Computed values

Calculations on TiNb₂Mo (110) [Fm3̄m] (6.8 Å film) with SG4 yield an electronic DOS in a window of about ±0.2 eV centered on the Fermi energy of 1.490 states/eV per atom.
With DFT (PBEsol), we obtain for CaLaCo₄As₄ [P4/mmm] an electronic DOS in a window of about ±0.2 eV centered on the Fermi energy of 0.613 states/eV per atom, a near-E_F spin polarization of 12.43 %, a modulus of rigidity (Hill average) of 50.24 GPa, a Hill Young's modulus E_H of 130.1 GPa, a C11 of 206.5 GPa and a C12 of 50.78 GPa.